According to HSE06, MoW₃V₃ (space group P-1) has a computed band gap of 0.00 eV.